Calculated properties

rhombohedral Y2Mn2Fe15 (No. 166)
functional: r²SCAN
net moment: 2.35 μB per atom

Li3Ga3Se4S2 (C2)
functional: GGA-PBE
net moment: 0.00 μB per atom

NaNiHF2 (P4/mmm)
functional: r²SCAN+rVV10
net moment: 0.00 μB per atom

AgRuF8 (Fd-3m)
functional: GGA-PBE
net moment: 0.10 μB per atom

LuAuSe2 (P2/c)
functional: r²SCAN+rVV10
net moment: 0.00 μB per atom

tetragonal BaFe2O4 (No. 97)
functional: GGA-PBE
net moment: 0.00 μB per atom

orthorhombic LuTa4B4 (No. 71)
functional: GGA-PBE
net moment: 0.00 μB per atom

orthorhombic BaPdP2 (No. 63)
functional: GGA-PBE
net moment: 0.00 μB per atom

monoclinic Rb3CuSnO5 (No. 11)
functional: r²SCAN+rVV10
net moment: 0.00 μB per atom

LiCuVF7 (C2)
functional: r²SCAN+U
net moment: 0.00 μB per atom

orthorhombic K2SrMgBi2 (No. 26)
functional: r²SCAN+rVV10
net moment: 0.00 μB per atom

orthorhombic CoFeCl4 (No. 74)
functional: r²SCAN+U
net moment: 1.17 μB per atom

cubic ordered Na0.5Li0.5Au2 (No. 216)
functional: r²SCAN
net moment: 0.00 μB per atom

Sr3WO6 (R-3)
functional: r²SCAN
net moment: 0.00 μB per atom

cubic VMnRh2 (No. 225)
functional: GGA-PBE
net moment: 1.23 μB per atom

defect pyrochlore TlTaO3
functional: GGA-PBE
net moment: 0.00 μB per atom